Simulation summary

PBE predicts that ordered W0.5Mo0.5N (space group P3m1) (under biaxial strain of -0.75% in the (11-20) plane) has a calculated band gap of 0.0 eV.
PBE gives AgTaO3 (silver tantalate) (space group R-3c) a calculated band gap of 1.9 eV.